Simulation summary

HSE06 gives tetragonal TiTaNb [I4mm] a formation enthalpy of 0.10 eV atom⁻¹.
PET-OMAD-S (machine-learned potential) predicts that triclinic InAl2Ga3N6 [P1] has a formation enthalpy of -0.79 eV atom⁻¹.
HSE06 predicts that orthorhombic KCaI3 [Cmcm] has a formation enthalpy of -1.81 eV atom⁻¹.
r²SCAN gives CaSnN2 [P4/nmm] a formation enthalpy of -0.40 eV atom⁻¹.